{"formula": "Li2TeO4", "sg": "P4122, tetragonal", "case": "absolute temperature 600 K", "xc": "DFT (r2SCAN)", "frequency at which the normalised accumulated lattice thermal conductivity reaches 50% [cm^-1]": 53, "frequency at which the normalised accumulated lattice thermal conductivity reaches 90% [cm^-1]": 124}
{"formula": "gallium molybdenum oxide (GaMoO3)", "sg": "C2/c, monoclinic", "case": "absolute temperature 600 K", "xc": "r²SCAN+U", "frequency at which the normalised accumulated lattice thermal conductivity reaches 50% [cm^-1]": 59, "frequency at which the normalised accumulated lattice thermal conductivity reaches 90% [cm^-1]": 173}
{"formula": "K5La4Si4O16F", "sg": "I-4, tetragonal", "case": "absolute temperature 300 K", "xc": "DFT (r2SCAN)", "frequency at which the normalised accumulated lattice thermal conductivity reaches 50% [cm^-1]": 52, "frequency at which the normalised accumulated lattice thermal conductivity reaches 90% [cm^-1]": 158}
{"formula": "strontium iron rhodium oxide (Sr3FeRhO6)", "sg": "R-3c, rhombohedral", "case": "absolute temperature 300 K", "xc": "r²SCAN+U", "frequency at which the normalised accumulated lattice thermal conductivity reaches 50% [cm^-1]": 78, "frequency at which the normalised accumulated lattice thermal conductivity reaches 90% [cm^-1]": 237}
{"formula": "PbCl2-type ThS2", "case": "absolute temperature 300 K", "xc": "DFT (r2SCAN)", "frequency at which the normalised accumulated lattice thermal conductivity reaches 50% [cm^-1]": 42, "frequency at which the normalised accumulated lattice thermal conductivity reaches 90% [cm^-1]": 170}
{"formula": "Cu2In2SiS6", "sg": "Cc, monoclinic", "case": "absolute temperature 300 K", "xc": "DFT (r2SCAN)", "frequency at which the normalised accumulated lattice thermal conductivity reaches 50% [cm^-1]": 27, "frequency at which the normalised accumulated lattice thermal conductivity reaches 90% [cm^-1]": 49}
{"formula": "lead yttrium copper sulfide (PbYCuS3)", "sg": "Pnma, orthorhombic", "case": "absolute temperature 300 K", "xc": "DFT (r2SCAN)", "frequency at which the normalised accumulated lattice thermal conductivity reaches 50% [cm^-1]": 82, "frequency at which the normalised accumulated lattice thermal conductivity reaches 90% [cm^-1]": 157}